At the DFT-r2SCAN level, B2 ScAl (Pm-3m) shows a volume of 19.2 Å³ per atom. At the DFT-PBEsol level, TiPt2In (Fm-3m) shows a calculated band gap of 0.00 eV. According to PET-OMat-S (machine-learned potential), Sc<sub>2</sub>AlHg (Fm-3m) has an energy of formation of -0.40 eV per atom. At the sX-LDA level, Cd<sub>2</sub>Be<sub>2</sub>S<sub>3</sub>Se (R3m) (-0.5% uniaxial deformation along [1-100]) shows a calculated band gap of 2.20 eV. According to HISS, InP (P4/nmm) has a calculated band gap of 0.00 eV. As measured, InP (zinc blende, F-43m) has a band gap of 1.34 eV (300 K). At the HSE12s level, NaScPb2O6 (R3) shows a calculated band gap of 2.11 eV. At the LAK level, Li<sub>2</sub>AlO<sub>2</sub>F (P-3m1) shows a volume of 8.0 Å³ per atom. At the PET-MAD-S 1.6 (machine-learned potential) level, SrLa<sub>2</sub>S<sub>2</sub>F<sub>4</sub> (I4/mmm) (+0.5% (001) biaxial strain) shows a lowest optical phonon at the zone centre (negative if imaginary) of 68.28 cm⁻¹. At the DFT-PBEsol level, Al<sub>3</sub>BP<sub>3</sub>Sb (P3m1) shows a lowest optical phonon at the zone centre (negative if imaginary) of 43.05 cm⁻¹. According to DFT-r2SCAN, MgHgZn<sub>2</sub>Te<sub>4</sub> (P3m1) ((0001) biaxial strain, ε<sub>∥</sub> = -3%, ε<sub>⊥</sub> = 0) (remark: without LO-TO splitting) has a top optical phonon of 299 cm⁻¹. At the optPBE-vdW level, Ta<sub>2</sub>WVC<sub>4</sub> (Pmm2) shows an energy of formation of -0.20 eV per atom. At the HSE06+D3(BJ) level, ZrNb<sub>2</sub>WS<sub>8</sub> (P3m1) shows a volume of 18.5 Å³ per atom. At the SCAN+rVV10 level, Zr<sub>2</sub>RuIn (P4/mmm) shows a calculated band gap of 0.00 eV. According to HSE06+D3, Li<sub>2</sub>H<sub>6</sub>SO<sub>3</sub> (Amm2) has a density of 1.547 g/cm³, a mean distance to the nearest neighbour of 1.244 Å, a lattice constant a of 3.996 Å, a lattice constant b of 6.519 Å, a lattice constant c of 8.241 Å and a mean distance from O to its nearest neighbour of 0.991 Å. According to DFT-PBEsol, MgCd2O3 (P-3m1) (+1.5% biaxial strain in the (0001) plane) has a volume of 12.0 Å³ per atom. At the DFT (LDA) level, Pd<sub>2</sub>AuSbSn (P3m1) shows a density of states within about 0.2 eV of the Fermi level of 0.412 states/eV per atom. At the SOGGA level, Y<sub>2</sub>Se<sub>3</sub> (R-3c) (remark: without LO-TO splitting) shows a top optical phonon of 202 cm⁻¹. At the rVV10 level, Ni2Te (Cmcm) (+1.5% biaxial strain in the (010) plane) shows a volume of 18.4 Å³ per atom. At the DFT-HSE06 level, MgAl<sub>5</sub> (P-62m) shows a calculated band gap of 0.00 eV. According to PET-OMat-S (machine-learned potential), Ga<sub>2</sub>Te<sub>2</sub>Se (I4<sub>1</sub>md) (remark: doubtful: the cell is unstable against strain in DFT) has an elastic constant C44 of 14.01 GPa, a Poisson's ratio (Hill average) of 0.238, a longitudinal speed of sound in a polycrystal of 2.947 km/s, a transverse speed of sound in a polycrystal of 1.728 km/s and an elastic Debye temperature of 172.4 K. At the DFT-r2SCAN level, Ti<sub>2</sub>Co<sub>3</sub>Al (Cmmm) shows a net moment of 0.33 μB per atom. At the mBEEF level, Rb<sub>2</sub>LaScS<sub>4</sub> (P2/m) shows an energy of formation of -2.02 eV per atom. According to GAM, MgHg4SeTe4 (R3m) has an energy of formation of -0.14 eV per atom. At the PET-OMat-S (machine-learned potential) level, IrPtGe (F-43m) shows a shear modulus (Hill average) of 69.38 GPa, a Young's modulus (Hill average) of 186.4 GPa, an elastic constant C11 of 354.6 GPa, an elastic constant C12 of 121.0 GPa, an elastic constant C44 of 48.27 GPa and a Poisson's ratio (Hill average) of 0.344. According to DFT-r2SCAN, TiN (+1% (001) biaxial strain) has a resistivity from phonons at 300 K (in the basal plane) of 19.61 μΩ cm, a resistivity from phonons at 300 K (along c) of 16.28 μΩ cm, an electron-phonon coupling constant λ of 0.805 and an electrons' mean free path at 300 K of 3.445 nm. In experiments on unstrained TiN (Fm-3m), the resistivity is 25 μΩ cm (bulk). According to DFT-r2SCAN, GeSi<sub>10</sub>C (P3m1) (+1.5% (11-20) biaxial strain) (remark: without LO-TO splitting) has a top optical phonon of 719 cm⁻¹. At the rVV10 level, gamma-GeTe (Pnma) (+3% biaxial strain in the (001) plane) shows an energy relative to the unstrained cell of 10.23 meV/atom and a mean in-plane stress, positive in tension of 1.719 GPa. According to DFT-HSE06, YNiAuZn (R3m) (+1.5% (0001) biaxial strain) has a calculated band gap of 0.00 eV. At the DFT-HSE06 level, VGa<sub>3</sub> (I4/mmm) shows an elastic constant C33 of 264.9 GPa, an elastic constant C44 of 84.03 GPa, a Poisson's ratio (Hill average) of 0.215, a longitudinal speed of sound in a polycrystal of 5.837 km/s, a transverse speed of sound in a polycrystal of 3.516 km/s and an elastic Debye temperature of 475.8 K. According to DFT-PBEsol, MnFePtGa (F-43m) (at the lattice parameters of MnFeNiGa) has a net moment of 1.01 μB per atom. According to PET-OMat-S (machine-learned potential), ZnHfN<sub>2</sub> (I4<sub>1</sub>/amd) (remark: without LO-TO splitting) has a top optical phonon of 563 cm⁻¹. At the DFT-HSE06 level, SrLaFe (Cmcm) (remark: doubtful: it relaxed to a cell whose proportions differ from the given one's by over 8%) shows a density of states within about 0.2 eV of the Fermi level of 0.623 states/eV per atom, a spin polarisation near the Fermi level of -1.07 % and a largest spin moment on one atom of 3.170 μB.